1. Al$_{3}$Au$_{4}$Hf (space group R$\bar{3}$m): r²SCAN reflectance (450 nm) 60 %, reflectance (550 nm) 63 %, reflectance (633 nm) 61 %, reflectance (650 nm) 61 %